Simulation summary

At the HSE06 level, Ba₄SrFe₅O₁₅ (barium strontium iron oxide) (space group P4/mmm, no. 123) shows a theoretical spin-resolved band gap (one channel) of 1.80 eV.